Compound  System  Theory  d_min(C–Mo), adsorbate C to surface Mo [Å]  d_min(O–Mo), adsorbate O to surface Mo [Å]  Carbon–hydrogen bond length in the adsorbate [Å]  Carbon–oxygen bond length in the adsorbate [Å]  Oxygen–hydrogen bond length in the adsorbate [Å]
CH₂OH on I-precovered Mo(321) (6.3 I/nm²)  periodic surface cell of 1.11 square nanometres  rev-vdW-DF2  2.39  2.13  1.10  1.49  0.98